First-principles data

r2SCAN gives the N_O defect in amorphous InGaZnO4 with a low mass density of 5.53 g cm⁻³ (mean over sites) (remark: a learned potential made the glass; not checked against measurements, and a related check on crystals missed; the sites that gave a value needn't be typical) a reaction energy of filling the O vacancy (negative if favourable) (from ½N2, charge 0 when empty and -1 when filled, Fermi level at the conduction band minimum) of 0.54 eV and a reaction energy of filling the O vacancy (negative if favourable) (from ½N2, charge +2 when empty and -1 when filled, Fermi level at the conduction band minimum) of 0.62 eV.